When the VPd2Au (11-20) surface (R3m) (t_film = 8.3 Å) is calculated with r2SCAN meta-GGA, the DOS within ~0.2 eV of EF is 0.830 states/eV per atom.

We ran r2SCAN meta-GGA on the Sr2Cu2CoO2Se2 (100) surface (I4/mmm) (t_film = 3.9 Å) and found that its DOS within ~0.2 eV of EF is 0.169 states/eV per atom, its near-EF spin polarization is -60.55 % and its maximum local spin moment is 2.322 μ_B.

We ran AM05 on the SrAu2AgGe (100) surface (Imm2) (t_film = 8.8 Å) and found that its DOS within ~0.2 eV of EF is 0.378 states/eV per atom.

When the hcp Ca (0001) surface (t_film = 9.6 Å) is calculated with r²SCAN+D4 (remark: doubtful), the DOS within ~0.2 eV of EF is 1.431 states/eV per atom.

We ran r²SCAN+SOC on LaYSeS (R3m) and found that its DOS within ~0.2 eV of EF is 0.417 states/eV per atom and its average electron speed at the Fermi level is 4.830 10⁵ m/s.

We ran r²SCAN+rVV10 on the RuPt2Ni2Al5 (110) surface (P4mm) (t_film = 6.4 Å) (remark: doubtful) and found that its DOS within ~0.2 eV of EF is 0.416 states/eV per atom.

When the TaNb4Ru5 (110) surface (P4/m) (t_film = 10.1 Å) is calculated with HISS, the DOS within ~0.2 eV of EF is 0.336 states/eV per atom.

When the Ag4Cu (110) surface (Pmmm) (t_film = 9.1 Å) is calculated with r2SCAN meta-GGA (remark: doubtful), the DOS within ~0.2 eV of EF is 0.339 states/eV per atom.